Formula	Case	Theory	Remark	Initial-state contribution to the Zn 1s binding energy shift from the average over Zn atoms in the defect-free film [eV]	Change in the atom's initial-state Zn 1s binding energy on introducing the defect [eV]
amorphous form of InGaZnO4	Zn atom (bonded to 4 O; 2.62 Å from the defect) at an O vacancy holding one H (charge +1; as H on metal; the missing O was bonded to 1 Ga and 3 Zn; nearest metals Zn at 1.8 Å, Zn at 1.9 Å, Zn at 2.6 Å, Ga at 3.0 Å and In at 3.4 Å)	DFT (r2SCAN)	not checked against measurements; a learned potential made the glass; without the cell's charged background, about 0.2 eV higher per unit of positive charge; with the core hole its sign may differ	0.46	0.26